First-principles data

With LAK on r²SCAN geometries, we obtain for a Zn atom (bonded to 4 O at 1.91 to 2.13 Å) in InGaZnO₄ in the amorphous phase (melt-quench model no. 4, without defects) (remark: such values missed their lab check; a learned potential made the glass) a C_Q (e²qQ/h) of ⁶⁷Zn of -23.3 MHz.